Computed values

Q: What does MS2 give for CClSb (I4mm) (at a pressure of 1.5 GPa)?
A: The me* is 0.82 m0.

Q: What does r²SCAN give for Ag5Se2Cl (C2/m)?
A: The me* is 0.24 m0.

Task: estimate the PBEsol result for Lu2O3 (Cmcm).
Answer: me* 0.63 m0

Task: estimate the LDA (VWN) result for AlPSnS (P3m1) (remark: doubtful).
Answer: me* 0.40 m0